Calculated properties

According to HSE06 ΔSCF on r2SCAN+rVV10 geometries, a Si atom (bonded to 3 Cl and Si, and to O of the surface) of intact adsorbed Si2Cl6 on Al$_2$O$_3$ (amorphous, 7.2 surface OH per nm²) (surface coverage 0.90 nm⁻²) (remark: not checked against measurements; one small patch, and a learned potential made the glass; the surface is metastable, as it has a lower form; a bond of the surface opens) has a Si 2p3/2 core-level shift with respect to Si bound to 3 Cl and another Si in gaseous Si$_2$Cl$_6$ of -1.26 eV.
At the transition-state theory on optB88-vdW//r2SCAN+rVV10 level, the reaction O-H* + BCl3 → O-BCl2* + HCl on a-HfO$_2$ with an OH site density of 6.7 sites/nm² (surface cell area 1.19 nm², p = 10 Pa) (remark: r2SCAN+rVV10 missed its lab check on sticking probabilities; includes a surface proton's move; one patch of a glass that a learned potential made; the adsorbed product is no minimum; the products lie above the transition state; the saddle covers only an earlier part of the step; with estimated vibrations) shows a lg(r$_{net}$ / s⁻¹) per site, competing pathways excluded, T = 150 °C of 4.2, a lg(r$_{net}$ / s⁻¹) per site, competing pathways excluded, T = 250 °C of 4.3, a lg(r$_{net}$ / s⁻¹) per site, competing pathways excluded, T = 350 °C of 4.3 and a lg(r$_{net}$ / s⁻¹) per site, competing pathways excluded, T = 450 °C of 4.3.